DFT results

zirconium niobium carbide Zr3NbC4 (space group Cmmm), (201) face / r2SCAN / WF: 3.6 eV
MoAlSi (space group P3212), (2-1-11) surface / r2SCAN / WF: 4.5 eV
Cu3SeBr2(010) (space group Imm2) / r2SCAN / WF: 5.3 eV
cesium copper selenide CsCuSe2 (space group Pmmm), (021) face / r2SCAN / WF: 3.2 eV
Ag-Au compound Ag6Au7 (space group R-3m), (10-14) face / r2SCAN / WF: 4.6 eV
Na-Ag-Ga compound NaAg4Ga2 (space group P42/mnm), (211) face / r2SCAN / WF: 4.0 eV
Tb5Tl3 (space group I4/mcm), (112) surface / r2SCAN / WF: 3.2 eV
W-Re compound WRe3 (space group P-6m2), (11-20) face / r2SCAN / WF: 4.4 eV
Ta-Al compound TaAl2 (space group Pnma), (012) face / r2SCAN / WF: 4.3 eV
Hf5ZnSb3 (space group P63/mcm), (10-10) surface / r²SCAN+rVV10 / WF: 4.3 eV
zirconium copper silicide Zr2CuSi2 (space group C2/m), (001) face / r2SCAN / WF: 4.7 eV
NbMoB (space group Cmcm), (041) surface / r2SCAN / WF: 4.8 eV
Ta2Si (ditantalum silicide) (space group I4/mcm), (332) face / r2SCAN / WF: 4.3 eV
molybdenum nitride Mo4N3 (space group Imm2), (110) face / r2SCAN / WF: 4.5 eV
UNi8 (space group I4/mmm), (110) surface, no spin / r2SCAN / WF: 4.8 eV
ScSi (space group Pnma), (110) surface / r2SCAN / WF: 3.8 eV
Nb5Ge3C (space group P63/mcm), (11-20) surface / r2SCAN / WF: 4.5 eV
Zr-Zn compound Zr2Zn (space group I4/mmm), (107) face / r2SCAN / WF: 3.7 eV
Ag4Se5S(201) (space group Pmmn) / r2SCAN / WF: 5.5 eV
lanthanum copper antimonide LaCu2Sb2 (space group P4/nmm), (101) face / r²SCAN+rVV10 / WF: 3.2 eV
tin selenide Sn3Se4 (space group R-3m), (0001) face / r²SCAN+rVV10 / WF: 5.3 eV
V3MoO6 (space group R32), (10-14) surface / r2SCAN / WF: 3.9 eV
yttrium copper phosphide YCu2P2 (space group P-3m1), (10-12) face / r2SCAN / WF: 4.7 eV
FeAl6 (space group Cmcm), (201) surface, no spin / r2SCAN / WF: 4.2 eV